Calculated properties

compound & symmetry & system & method & electron effective mass [m_e] \\
\hline
BaPbHf2O6 & P4/mmm & +4.5% shear strain between [110] and [001] & DFT (LDA) & 0.87 \\
InAl2GaAs3Sb & P1 & - & vdW-DF-cx & 0.05 \\